| Formula | Symmetry | Case | Method | N(E) within ~0.4 eV of EF [states/eV per atom] | Strain-induced change in total energy [meV atom⁻¹] | Uniaxial normal stress (compression negative) [GPa] |
|---|---|---|---|---|---|---|
| monoclinic Ag-Cu-In-Sn compound Ag₉CuIn₂Sn₄ | Cm, #8 | +1% uniaxial deformation along [100] | DFT-PBEsol | 0.291 | 0.314 | 0.550 |